IrPTe [P213]
functional: r2SCAN
effective longitudinal optical phonon frequency: 34 meV

LaAgSe2 [P21/c]
functional: r²SCAN+rVV10 and r²SCAN
effective longitudinal optical phonon frequency: 22 meV